DFT results

formula, system, functional, remark, result
amorphous InGaZnO4 of low density (4.75 g/cm³), "Ga atom (neighbours O at 1.81, 1.81 and 1.89 Å; nearest metal Ga at 2.94 Å; 1.81 Å from the defect) with the most spin in its sphere at an O vacancy (charge +1; the missing O was bonded to 1 In and 2 Ga; nearest metals In at 1.8 Å, Ga at 1.8 Å, Ga at 2.8 Å, Ga at 3.2 Å and Zn at 3.6 Å)", HSE06 on r2SCAN geometries, a learned potential made the glass; this form is never the stable one in HSE06, s-channel spin population in the atom's projector augmented-wave sphere 0.066 electrons; on-site p spin magnetisation within the PAW radius 0.091 electrons; spin-up minus spin-down d occupation in the atom's PAW sphere 0.013 electrons
amorphous gallium zinc oxide with an atomic Ga:Zn ratio of 1:5, "Ga atom (neighbours O at 1.83, 1.84 and 1.89 Å; nearest metal Zn at 2.96 Å; 1.78 Å from the defect) with the most spin in its sphere at an O vacancy (charge +1; the missing O was bonded to 1 Ga and 2 Zn; nearest metals Ga at 1.8 Å, Zn at 1.9 Å, Zn at 2.6 Å, Zn at 2.8 Å and Zn at 2.9 Å)", LAK on r2SCAN geometries, a learned potential made the glass; this form is never the stable one in HSE06, s-channel spin population in the atom's projector augmented-wave sphere 0.090 electrons; on-site p spin magnetisation within the PAW radius 0.095 electrons; spin-up minus spin-down d occupation in the atom's PAW sphere 0.007 electrons
amorphous indium gallium zinc oxide with an atomic ratio of In:Ga:Zn = 1:1:4, "Zn atom (neighbours O at 1.95, 1.96 and 1.97 Å; nearest metal Zn at 2.84 Å; 2.08 Å from the defect) with the most spin in its sphere at an O vacancy (charge +1; the missing O was bonded to 4 Zn; nearest metals Zn at 1.9 Å, Zn at 2.1 Å, Zn at 2.3 Å, Zn at 3.1 Å and In at 3.5 Å)", HSE06 on r2SCAN geometries, a learned potential made the glass; this form is never the stable one in HSE06, s-channel spin population in the atom's projector augmented-wave sphere 0.058 electrons; on-site p spin magnetisation within the PAW radius 0.053 electrons; spin-up minus spin-down d occupation in the atom's PAW sphere 0.001 electrons
amorphous indium gallium zinc oxide with an atomic ratio of In:Ga:Zn = 1:1:2, "In atom (neighbours O at 2.05, 2.09, 2.11, 2.14 and 2.18 Å; nearest metal Zn at 3.03 Å; 4.65 Å from the defect) at an O vacancy (charge +1; the missing O was bonded to 1 In and 2 Ga; nearest metals Ga at 1.8 Å, Ga at 1.8 Å, In at 2.3 Å, Zn at 3.1 Å and Ga at 3.4 Å)", r²SCAN, a learned potential made the glass; this form is never the stable one in HSE06, s-channel spin population in the atom's projector augmented-wave sphere 0.002 electrons; on-site p spin magnetisation within the PAW radius 0.002 electrons; spin-up minus spin-down d occupation in the atom's PAW sphere 0.002 electrons
amorphous indium gallium zinc oxide with an atomic ratio of In:Ga:Zn = 3:2:1, "In atom (neighbours O at 2.13, 2.17, 2.25, 2.32 and 2.34 Å; nearest metal Ga at 3.08 Å; 2.16 Å from the defect) with the most spin in its sphere at an O vacancy (charge +1; the missing O was bonded to 1 In, 1 Ga and 1 Zn; nearest metals In at 2.2 Å, Ga at 2.5 Å, Zn at 2.6 Å, Zn at 2.7 Å and In at 3.4 Å)", LAK on r2SCAN geometries, a learned potential made the glass; it may ionize in a larger cell; this form is never the stable one in HSE06, s-channel spin population in the atom's projector augmented-wave sphere 0.126 electrons; on-site p spin magnetisation within the PAW radius 0.043 electrons; spin-up minus spin-down d occupation in the atom's PAW sphere -0.001 electrons
amorphous indium gallium zinc oxide with an atomic ratio of In:Ga:Zn = 2:3:1, "O atom (neighbours Ga at 1.86 Å (which has 4 O), Zn at 1.93 Å (4 O), In at 2.11 Å (4 O); 2.98 Å from the defect) at an O vacancy (charge +1; the missing O was bonded to 1 In and 2 Ga; nearest metals Ga at 1.8 Å, In at 1.9 Å, Ga at 2.8 Å, Ga at 3.2 Å and Ga at 3.6 Å)", r²SCAN, a learned potential made the glass; this form is never the stable one in HSE06, s-channel spin population in the atom's projector augmented-wave sphere 0.006 electrons; on-site p spin magnetisation within the PAW radius 0.061 electrons
amorphous gallium zinc oxide with an atomic Ga:Zn ratio of 1:1, "Zn atom (neighbours O at 1.94, 2.01 and 2.35 Å; nearest metal Zn at 2.74 Å; 2.86 Å from the defect) with the most spin in its sphere at an O vacancy holding one H (charge 0; as H on metal; the missing O was bonded to 1 Ga and 3 Zn; nearest metals Ga at 1.9 Å, Zn at 2.4 Å, Zn at 2.6 Å, Ga at 2.8 Å and Zn at 2.9 Å)", LAK on r2SCAN geometries, a learned potential made the glass; this form is never the stable one in HSE06, s-channel spin population in the atom's projector augmented-wave sphere 0.078 electrons; on-site p spin magnetisation within the PAW radius 0.056 electrons; spin-up minus spin-down d occupation in the atom's PAW sphere 0.002 electrons
amorphous indium gallium zinc oxide with an atomic ratio of In:Ga:Zn = 3:1:2, "In atom (neighbours O at 2.15, 2.17, 2.17, 2.21, 2.24 and 2.31 Å; nearest metal Zn at 3.14 Å; 4.86 Å from the defect) at an O vacancy (charge +1; the missing O was bonded to 2 In and 1 Ga; nearest metals Ga at 1.7 Å, In at 2.2 Å, In at 2.4 Å, Ga at 3.2 Å and Zn at 3.4 Å)", HSE06 on r2SCAN geometries, a learned potential made the glass; it may ionize in a larger cell; this form is never the stable one in HSE06, s-channel spin population in the atom's projector augmented-wave sphere 0.002 electrons; on-site p spin magnetisation within the PAW radius 0.001 electrons; spin-up minus spin-down d occupation in the atom's PAW sphere 0.001 electrons
Ga2O3 with an amorphous structure, "Ga atom (neighbours O at 1.80, 1.90 and 1.91 Å; H at 1.92 Å; nearest metal Ga at 2.77 Å; 1.62 Å from the defect) with the most spin in its sphere at an O vacancy holding one H (charge 0; as H on metal; the missing O was bonded to 4 Ga; nearest metals Ga at 1.6 Å, Ga at 2.0 Å, Ga at 2.2 Å, Ga at 2.2 Å and Ga at 3.3 Å)", r²SCAN, a learned potential made the glass; it may ionize in a larger cell; this form is never the stable one in HSE06, s-channel spin population in the atom's projector augmented-wave sphere 0.099 electrons; on-site p spin magnetisation within the PAW radius 0.086 electrons; spin-up minus spin-down d occupation in the atom's PAW sphere 0.006 electrons
amorphous gallium zinc oxide with an atomic Ga:Zn ratio of 1:2, "O atom (neighbours Zn at 1.90 Å (which has 4 O), Zn at 1.92 Å (4 O), Zn at 1.95 Å (3 O), Zn at 2.07 Å (4 O); 3.65 Å from the defect) at an O vacancy holding one H (charge 0; as H on metal; the missing O was bonded to 1 Ga and 3 Zn; nearest metals Ga at 1.8 Å, Zn at 2.1 Å, Zn at 2.2 Å, Zn at 3.0 Å and Ga at 3.3 Å)", LAK on r2SCAN geometries, a learned potential made the glass; this form is never the stable one in HSE06, s-channel spin population in the atom's projector augmented-wave sphere 0.004 electrons; on-site p spin magnetisation within the PAW radius 0.045 electrons
amorphous indium gallium zinc oxide with an atomic ratio of In:Ga:Zn = 3:1:1, "In atom (neighbours O at 2.07, 2.14, 2.14, 2.21 and 2.27 Å; nearest metal Ga at 2.98 Å; 2.26 Å from the defect) at an O vacancy (charge +1; the missing O was bonded to 3 In and 1 Zn; nearest metals In at 2.1 Å, In at 2.3 Å, Zn at 2.6 Å, In at 2.7 Å and Zn at 2.9 Å)", HSE06 on r2SCAN geometries, a learned potential made the glass; it may ionize in a larger cell; this form is never the stable one in HSE06, s-channel spin population in the atom's projector augmented-wave sphere 0.041 electrons; on-site p spin magnetisation within the PAW radius 0.017 electrons; spin-up minus spin-down d occupation in the atom's PAW sphere 0.004 electrons
amorphous In-Ga oxide (In:Ga = 1:1), "H atom (neighbours In at 2.44 Å (which has 5 O); nearest O at 2.69 and 2.73 Å; H at 0.760 Å) at an O vacancy holding two H (charge +1; as H2; the missing O was bonded to 1 In and 2 Ga; nearest metals Ga at 1.8 Å, In at 2.1 Å, Ga at 3.0 Å, Ga at 3.0 Å and Ga at 3.2 Å)", HSE06 on r2SCAN geometries, a learned potential made the glass; it may ionize in a larger cell; this form is never the stable one in HSE06, s-channel spin population in the atom's projector augmented-wave sphere -0.002 electrons
amorphous In-Ga oxide (In:Ga = 1:5), "In atom (neighbours O at 2.04, 2.05, 2.23, 2.28, 2.40 and 2.48 Å; nearest metal Ga at 3.27 Å; 5.2 Å from the defect) at an O vacancy (charge +1; the missing O was bonded to 1 In and 2 Ga; nearest metals In at 2.0 Å, Ga at 2.0 Å, Ga at 3.1 Å, Ga at 3.1 Å and Ga at 3.5 Å)", LAK on r2SCAN geometries, a learned potential made the glass; this form is never the stable one in HSE06, s-channel spin population in the atom's projector augmented-wave sphere 0.002 electrons; on-site p spin magnetisation within the PAW radius 0.001 electrons; spin-up minus spin-down d occupation in the atom's PAW sphere 0.001 electrons
amorphous indium gallium zinc oxide with an atomic ratio of In:Ga:Zn = 5:1:6, "Zn atom (neighbours O at 1.90, 1.98 and 2.00 Å; nearest metal Zn at 2.80 Å; 1.89 Å from the defect) with the most spin in its sphere at an O vacancy holding one H (charge 0; as H on metal; the missing O was bonded to 1 In and 3 Zn; nearest metals Zn at 1.9 Å, Zn at 2.0 Å, In at 2.2 Å, Zn at 2.2 Å and Zn at 3.1 Å)", LAK on r2SCAN geometries, a learned potential made the glass; it may ionize in a larger cell; this form is never the stable one in HSE06, s-channel spin population in the atom's projector augmented-wave sphere 0.060 electrons; on-site p spin magnetisation within the PAW radius 0.049 electrons; spin-up minus spin-down d occupation in the atom's PAW sphere 0.005 electrons
amorphous gallium zinc oxide with an atomic Ga:Zn ratio of 2:1, "Ga atom (neighbours O at 1.80, 1.81, 1.87 and 1.95 Å; nearest metal Ga at 3.10 Å; 3.39 Å from the defect) at interstitial H (charge 0; as H on metal; nearest metals Zn at 1.7 Å, Zn at 2.8 Å, Ga at 3.2 Å, Ga at 3.3 Å and Ga at 3.4 Å)", LAK on r2SCAN geometries, a learned potential made the glass; this form is never the stable one in HSE06, s-channel spin population in the atom's projector augmented-wave sphere -0.001 electrons; on-site p spin magnetisation within the PAW radius -0.001 electrons; spin-up minus spin-down d occupation in the atom's PAW sphere 0.000 electrons
amorphous indium gallium zinc oxide with an atomic ratio of In:Ga:Zn = 1:4:1, "O atom (neighbours Ga at 1.82 Å (which has 4 O), Ga at 1.93 Å (3 O), In at 2.18 Å (5 O); 3.2 Å from the defect) at an O vacancy (charge +1; the missing O was bonded to 1 In and 3 Ga; nearest metals Ga at 1.8 Å, Ga at 2.1 Å, Ga at 2.5 Å, In at 2.5 Å and Ga at 3.2 Å)", HSE06 on r2SCAN geometries, a learned potential made the glass; this form is never the stable one in HSE06, s-channel spin population in the atom's projector augmented-wave sphere 0.007 electrons; on-site p spin magnetisation within the PAW radius 0.061 electrons
amorphous indium gallium zinc oxide with an atomic ratio of In:Ga:Zn = 1:3:6, "Zn atom (neighbours O at 1.92, 1.95 and 2.00 Å; nearest metal Zn at 2.93 Å; 1.85 Å from the defect) at an O vacancy (charge +1; the missing O was bonded to 1 Ga and 3 Zn; nearest metals Ga at 1.8 Å, Zn at 1.9 Å, Zn at 2.1 Å, Zn at 2.6 Å and Zn at 3.3 Å)", LAK on r2SCAN geometries, a learned potential made the glass; this form is never the stable one in HSE06, s-channel spin population in the atom's projector augmented-wave sphere 0.029 electrons; on-site p spin magnetisation within the PAW radius 0.038 electrons; spin-up minus spin-down d occupation in the atom's PAW sphere 0.010 electrons
amorphous indium gallium zinc oxide with an atomic ratio of In:Ga:Zn = 4:1:1, "In atom (neighbours O at 2.02, 2.12, 2.25 and 2.43 Å; H at 1.80 Å; nearest metal In at 3.27 Å; 1.8 Å from the defect) at an O vacancy holding one H (charge 0; as H on metal; the missing O was bonded to 3 In and 1 Ga; nearest metals In at 2.1 Å, In at 2.4 Å, Ga at 2.6 Å, In at 3.0 Å and In at 3.0 Å)", LAK on r2SCAN geometries, a learned potential made the glass; this form is never the stable one in HSE06, s-channel spin population in the atom's projector augmented-wave sphere 0.004 electrons; on-site p spin magnetisation within the PAW radius 0.006 electrons; spin-up minus spin-down d occupation in the atom's PAW sphere 0.001 electrons